1. ordered MgHfPt2Sb0.5As1.5 in C2, No. 5: r2SCAN average bond length from Sb to its 10 closest atoms 2.938 Å, average bond length from As to its 10 closest atoms 2.918 Å